{"compound": "zinc-blende GaSb(110) surface", "system": "film thickness 6.5 Å", "method": "PBEsol+D3(BJ)", "ionization potential [eV]": 4.5, "observed": "ionisation energy = 4.79 eV (single crystal, (110) face, 1x1 surface)"}